Simulation summary

When the gas-phase dissociative ionization e⁻ + SiF2(OtBu) → SiF(OtBu) + F⁺ + 2 e⁻ is calculated with r2SCAN-D4//ωB97X-D3(BJ) (remark: not checked against measurements), the thermochemical threshold Eth(0 K) is 22.32 eV.
We ran HSE06 ΔSCF on r2SCAN+rVV10 geometries on a surface Zr atom (bonded to 7 O, and to F of the adsorbate; 1.4 Å below the adsorbate-free surface's top heavy atom) beside reacted hexafluorobutadiene (split into C4F4 (on O and Zr) and 2 × F (on Zr)) on clean m-ZrO2(-111) (surface coverage 0.75 nm⁻²) (remark: its lab check passed, but had no case like this; other products may be lower; less sure for a transition metal in a compound) and found that its binding energy offset of the zirconium 3d5/2 photoemission peak from the substrate's own peak is -0.16 eV.
When Cd on Ga's site at the antiphase boundary on (110) in GaAs (F-43m) (after shear displacement parallel to the boundary plane, starting from the ideal structure, defect charge q = -1) is calculated with r2SCAN (VASP) (remark: not checked against measurements; the reference site may not be converged), the segregation energy at the site closest to the fault plane (negative = bound) is 0.278 eV and the ΔE_seg (most favorable site near the fault, negative = segregation favored) is -0.112 eV.
We ran one-shot HSE06 on r2SCAN+rVV10 orbitals and geometries on an unsupported (101) nanosheet comprising 8 cationic layers of orthorhombic Pca21-HfO2 (polar c axis, 36 Å² surface cell with 1 H2O adsorbed per face and 1 H⁺ moved from the P+ face to the P− face) (remark: not checked against measurements; sensitive to the arrangement of H; the k-mesh can miss a band edge) and found that its electron affinity of the P+ face measured from the bulk EC is 0.97 eV and its bulk-based EA of the negatively polarized surface is 1.23 eV.
When P-doped ferromagnetic Co(0001) (one Co site substituted, 4.0 Å below the surface) is calculated with r2SCAN+rVV10 on rescaled rev-vdW-DF2 geometries (remark: the same calculation in rev-vdW-DF2 missed its lab check on pure metals), the E_f(P_Co) vs. PH3(g) − 3/2 H2(g) and FM solid Co is -0.60 eV.
We ran harmonic transition-state theory on rev-vdW-DF2 on the reaction AlBrI3* → AlBrI2* + I* on Al-terminated Al3Ta(110) (remark: this method missed its lab check on barriers; a bond is so stretched that an adsorbate may be little more than its pieces; an earlier saddle may be higher) and found that its log10 of the forward rate coefficient in s⁻¹ at 200 °C is 11.5, its log10 of the forward rate coefficient in s⁻¹ at 300 °C is 11.6 and its log10 of the forward rate coefficient in s⁻¹ at 400 °C is 11.7.
We ran r²SCAN on an O vacancy holding one H in amorphous InGaZnO4 (charge -1, with H bonded to In at 1.74 Å, In at 1.93 Å, and 2.26 Å from the nearest O) (remark: a learned potential made the glass; this method's wavenumbers just missed their lab check) and found that its highest H vibrational frequency in the harmonic approximation is 1799 1/cm and its H Bader charge is -0.41 e.
We ran HSE on a Pt(i) center in beta-Si3N4 (energetically preferred configuration in each charge state) (remark: not checked against measurements) and found that its relaxation volume in charge state +1 with the Fermi level at the valence band maximum is 3.6 Å^3 and its relaxation volume in charge state +1 with the Fermi level at the conduction band minimum is 5.8 Å^3.
When the reaction Si-O + HF → Si-F + H-O of one molecule with one Si-O bond in BPSG with an atomic ratio B:P:Si = 3:2:14 (modeled as Si28B6P4O75) (attack on the Si of an SiO4 unit at one 1.6 Å bond chosen for a low saddle point, leaving O shared by 2 Si with a bridging angle of 138°) is calculated with r2SCAN+rVV10 (remark: barely checked against measurements; the glass is a bond-switching model; probably about 0.2 eV too low, to judge by coupled cluster on molecules; the highest of 2 saddles), the transition state energy ETS (referenced to the free gas and pristine glass) is 0.47 eV and the transition-state energy above the molecule's lowest state beside the bond is 0.89 eV.
We ran harmonic transition-state theory on rev-vdW-DF2 on the reaction WHF5* + H* → WF5* + H2* on W(110) (remark: this method missed its lab check on barriers; only an estimate, as no saddle converged) and found that its log10 of the forward rate constant in s⁻¹ at 200 °C, per site at unit coverages is 7.6, its log10 of the forward rate constant in s⁻¹ at 300 °C, per site at unit coverages is 8.7, its log10 of the forward rate constant in s⁻¹ at 400 °C, per site at unit coverages is 9.5 and its lg(k_rev/s⁻¹) at 300 °C, site-normalised, unit coverages is 6.3.
We ran transition-state theory on optB88-vdW//r2SCAN+rVV10 on the reaction aniline → NHPh* + H* (by N-H scission, opening one of the surface's Si-Ge bonds) on Si0.5Ge0.5(100), with OH on each dimer's Si and H on its Ge, on alternate sides of the row (1.22 nm² supercell, gas pressure 10 Pa) (remark: r2SCAN+rVV10 missed its lab check on sticking probabilities; a higher saddle may lie on the way; one random arrangement of the alloy) and found that its Arrhenius activation energy of the surface reaction starting from the adsorbed state at 250 °C is 0.91 eV, its log10[k(250 °C)/s⁻¹] for the adsorbed precursor state reacting is 3.2, its base-10 logarithm of the reverse rate coefficient in s⁻¹ at 250 °C is 2.2 and its log10 of the one-way (forward) rate per site in s⁻¹ at 250 °C, with no reverse reaction is -2.8.
When Ag_2 cluster on 1L-WSe2 (most stable isomer lying flat on the surface) is calculated with r2SCAN+rVV10, the d_min(Ag-Ag) in the cluster is 2.58 Å, the nearest-neighbour distance to surface Se is 2.83 Å, the total Bader charge of the cluster is 0.14 e, the total Hirshfeld spin moment of the cluster is 0.0 μB and the cluster adhesion energy referenced to the unrelaxed gas-phase cluster in its supported shape (positive means bound) is 0.84 eV.
We ran HSE06 (relaxed in HSE06) on an O2 molecule at an interstitial site in amorphous InGaZnO with an In:Ga:Zn ratio of 2:1:2 (next to a cavity, relaxed structure at charge 0: triplet O2 bound to In through one O at 2.57 Å, second O not metal-bound) (remark: a learned potential made the glass; not checked against measurements, and a related check on crystals missed; one site in one model) and found that its transition level ε(0/2-) measured down from the CBM is 0.56 eV, its transition level ε(0/-) measured down from the CBM is 0.79 eV and its transition level ε(-/2-) measured down from the CBM is 0.33 eV.
We ran GGA-PBEsol on the Σ9 (221)[1-10] symmetric tilt grain boundary in CsCl-type RuAl (remark: not checked against measurements) and found that its work of separation into two free surfaces is 4.38 J/m².
When the etch step (*O)3HfF + HCl(g) → (*O)2HfClF···*OH (HCl adding across the Hf-O back bond; Hf in place of the reacting Si atom) on α-cristobalite SiO2 cut along the (101) plane and hydroxylated to 4.9 Q³ Si–OH groups per nm² (in-plane cell area of 1.63 nm²) is calculated with HSE06-D3(BJ)//r2SCAN+rVV10 (remark: not checked against measurements; a lower adsorbed state, with the proton already passed, may exist), the reactant adsorption energy (negative if bound) is -0.44 eV.
When the dissociation of adsorbed HCN into adsorbed CN and H on the Al/Co-terminated CoAl(110) surface is calculated with optB88-vdW//rev-vdW-DF2 (remark: not checked against measurements), the surface reaction energy ΔE, each adsorbate in its own cell is -0.02 eV.
We ran r2SCAN+rVV10 on an inhibitor layer of bis(dimethylamino)dimethylsilane (bound by SiMe2(NMe2)2 + H* → SiC4H12N* + C2H7N) on amorphous Ta2O5 with 4.7 OH per nm² (1.27 nm² cell) (remark: this method missed its lab check on layers' densities and losses; one patch of a glass that a learned potential made; the slab has a lower form) and found that its saturation coverage θ_sat (filled until no sites remain or further molecules gain over 1.0 eV less than the first) is 3.1 molecules per nm².
When a freestanding 2H-phase MoS2 monolayer with one S atom replaced by Mo under 4% in-plane biaxial tension is calculated with r2SCAN+rVV10, the preferred charge state when the Fermi level lies at the middle of the band gap is 0.00 e.
We ran GGA-PBEsol on Pca2_1 Hf0.5Zr0.5O2:(Gd,Ge) with 12.5% Gd and 6.25% Ge on the cation sublattice and 3.12% charge-compensating V_O on the O sublattice (σ = 0, Hf13Zr13Gd4Ge2O62 SQS (one configuration), monodomain, direction 1 = longest axis, direction 3 = +P defined from the fluorite structure) (remark: not checked against measurements) and found that its 33 component of the piezoelectric strain tensor d is -1.6 pm/V, its 31 component of the piezoelectric strain tensor d is 1.4 pm/V, its 32 component of the piezoelectric strain tensor d is -1.9 pm/V, its 15 component of the piezoelectric strain tensor d is 6.6 pm/V, its 24 component of the piezoelectric strain tensor d is 16.9 pm/V and its d33,f (clamped film, along c) is -1.82 pm/V.
We ran GGA-PBEsol on Mo (Im-3m) (stretched along [211], otherwise unconstrained) (remark: the same calculation in r2SCAN missed its lab check) and found that its ideal tensile strength (ITS, first local maximum in true stress) is 28.5 GPa.
We ran optB88-vdW//rev-vdW-DF2 on a layer of adsorbed CH3O on the Si-terminated PtSi(011) slab (axes labelled so that b < a < c) (A = 1.58 nm²) (remark: not checked against measurements; the surface itself rearranges; at best metastable in rev-vdW-DF2; may be far too high, as forms that rebuild the surface were set aside) and found that its average formation energy per adsorbate at a coverage of 8.9 nm⁻², relative to gas-phase CH4, H2O and H2 is 0.00 eV.
When a C(Al) center in 2H-AlN ([defect] = 1×10²⁰ cm⁻³, q = +1, ignoring scattering from mobile carriers) is calculated with r2SCAN + T-matrix and Boltzmann transport (remark: this method missed its lab check on dopants that give free carriers), the average mass-only phonon-defect scattering rate at 2 THz is 0.033 ns⁻¹, the average mass-only phonon-defect scattering rate at 3 THz is 0.16 ns⁻¹, the average mass-only phonon-defect scattering rate at 4 THz is 0.51 ns⁻¹, the average mass-only phonon-defect scattering rate at 6 THz is 2.7 ns⁻¹, the average mass-only phonon-defect scattering rate at 8 THz is 15 ns⁻¹ and the average mass-only phonon-defect scattering rate at 12 THz is 57 ns⁻¹.
When wurtzite-structure AlN containing 16.7 at.% zinc and 16.7 at.% hafnium relative to total cations (stress-free, single Al32Zn8Hf8N48 special quasirandom structure, collective polarization reversal through the hexagonal-BN-like intermediate) is calculated with r²SCAN (remark: the same calculation in r2SCAN+rVV10 missed its lab check; real films switch at far lower fields), the intrinsic coercive field from the maximum slope of the switching path, forward is 21.3 MV/cm and the intrinsic coercive field from the maximum slope of the switching path, backward is 21.0 MV/cm.
We ran CCSD(T)//ωB97X-D3(BJ) on gaseous SeH (name: selenium monohydride) (remark: not checked against measurements) and found that its IE_v is 9.76 eV, its adiabatic ionization potential is 9.75 eV, its E(neutral) − E(anion) with both at the neutral equilibrium geometry is 2.12 eV and its anion VDE is 2.12 eV.